Simulation summary

A Hf atom (bonded to 4 N, and to O of the surface) of intact adsorbed Hf(NEtMe)4 on amorphous Al$_{2}$O$_{3}$ bearing 7.2 OH groups per square nanometer (surface coverage 0.45 nm⁻²) was studied in r2SCAN+rVV10 (remark: one small patch, and a learned potential made the glass; the surface is metastable, as it has a lower form; at best metastable, as a reacted form is lower), where its smallest bond length d(Hf–N) equals 2.02 Å, its longest Hf–N bond equals 2.28 Å, its bond length between adsorbate Hf and surface O equals 2.57 Å and its z coordinate relative to the highest non-hydrogen atom of the slab without adsorbate equals 1.2 Å.
the aqueous-phase reaction of H$_{3}$PO$_{4}$, aided by H$_{3}$O⁺, with the silicon nitride model compound Si(NH$_{2}$)F$_{2}$-N(SiH$_{3}$)$_{2}$ to break the Si–N bond (3 more waters included explicitly, 1 mol dm⁻³ etchant with its components already associated, proceeds associatively) was studied in ωB97M-V/SMD//B3LYP-D4 (remark: this method missed its lab check), where its electronic energy of the reactant complex relative to the isolated reactants equals -63.3 kJ/mol, its electronic energy of INT1 (adduct) relative to the isolated reactants equals -103.7 kJ/mol, its relative electronic energy of TS2 (Si–O bond forming, separated reactants = 0) equals -86.1 kJ/mol, its E$_{el}$(INT2, adduct) − E$_{el}$(separated reactants) equals -118.0 kJ/mol, its electronic energy of TS3 (H transfer) relative to the separated reactants equals -83.3 kJ/mol and its E$_{el}$(INT3, adduct) − E$_{el}$(separated reactants) equals -142.6 kJ/mol.
Within optB88-vdW//rev-vdW-DF2, HCOOH adsorbed on Ru(0001) precovered with 1.3 hfac per nm² (1.59 nm² cell, hfac: hexafluoroacetylacetonate) (remark: the same calculation in rev-vdW-DF2 missed its lab check on clean surfaces; an adsorbed state may be short-lived; the clean surface's cell may differ in width) is found to have an adsorption energy difference from the bare surface (positive if weaker) of -0.36 eV.
Within ωB97M-V/SMD//B3LYP-D4, hydrolytic cleavage of the silicon–oxygen bond of the low-k organosilicate model compound Si(CH$_{3}$)(OH)$_{2}$-OSiH$_{3}$ by H$_{3}$O⁺ in aqueous acid (with 1 more explicit water and 1 M etchant, adduct-forming associative path) (remark: this method missed its lab check; with so few waters the separated reactants lie too high, so the etchant seems too reactive) is found to have an electronic energy of the reactant complex relative to the isolated reactants of -37.3 kJ/mol, an electronic energy of TS1 (Si–O bond formation and H transfer) relative to the separated reactants of 22.3 kJ/mol, an electronic energy of the intermediate adduct with respect to the isolated reactants of 16.4 kJ/mol, an electronic energy of TS2 (Si-O bond cleavage and H transfer) relative to the separated reactants of 22.2 kJ/mol and a ΔE$_{elec}$ of the product complex vs. separated reactants of -12.2 kJ/mol.
Within r2SCAN+rVV10, the reaction Ge-Ge + H2S → Ge-SH + H-Ge of one molecule with one Ge-Ge bond in GeSe in non-crystalline form (at one 2.5 Å bond picked for a low product and as typical, with the attacked Ge bonded to 3 Se and 1 Ge, and the leaving Ge to 4 Ge at angles of 82°, 107° and 112° to the bond) (remark: this method missed its lab check on reaction energies; a learned potential made the glass) is found to have a Δ$_{r}$E relative to the infinitely separated molecule and glass, negative if exoergic of 0.40 eV.
Within hybrid DFT (HSE06), interstitial O atom in the vicinity of the a-Al$_{2}$O$_{3}$/a-SiO$_{2}$ interface (in a-SiO$_{2}$, 5.6 Å from interface 1, nearest neighbours 1 O + 1 Si (q = +1) and 2 Si (q = -2)) (remark: one site in one model; not converged with the cell's size; this method missed its lab check) is found to have a vertical charge transition level above the VBM of amorphous Al$_{2}$O$_{3}$ (charge +1 → 0) of 2.10 eV, a relaxation energy after the vertical transition from charge +1 to 0 of 1.93 eV and an offset ΔQ of the potential energy minima in the configuration coordinate diagram, +1/0 of 2.5 amu^½ Å.
Within HISS, O_i near the o-Hf$_{0.5}$Zr$_{0.5}$O$_{2}$(100)/a-SiO$_{2}$ interface (0.4 Å into the orthorhombic Hf0.5Zr0.5O2 from interface 1, bonded to 1 Hf + 2 O at charge +2, bonded to 1 Hf + 1 Si + 1 Zr at charge -2) (remark: one site in one model; a metastable level in HSE06; the defect moves or rebonds away from this site; the same calculation in HSE06 missed its lab check) is found to have a thermodynamic transition level (+2/0) with respect to the valence band maximum of orthorhombic Hf$_{0.5}$Zr$_{0.5}$O$_{2}$ of 1.90 eV, a thermodynamic transition level (0/-1) with respect to the valence band maximum of orthorhombic Hf$_{0.5}$Zr$_{0.5}$O$_{2}$ of 3.14 eV and a thermodynamic transition level (-1/-2) with respect to the valence band maximum of orthorhombic Hf$_{0.5}$Zr$_{0.5}$O$_{2}$ of 2.18 eV.
An O atom (bonded to 3 Al at 1.75 to 1.82 Å; 3.4 Å from the defect's centre; 2.1 Å into the amorphous Al2O3 from the interface) at interstitial H (charge +1; 0.3 Å into the amorphous Al2O3 from the interface) in a stack of As-terminated In$_{0.5}$Ga$_{0.5}$As(001)/Al$_{2}$O$_{3}$ heterostructure was studied in r2SCAN ΔSCF on HSE06 geometries (remark: atoms' shifts narrowly missed their lab check; one small model of the interface; the alloy is an ordered stand-in; includes a wider rearrangement of the stack), where its O 1s chemical shift from the average binding energy in the bulk-like region of the amorphous Al$_{2}$O$_{3}$ in the absence of the defect equals 0.31 eV.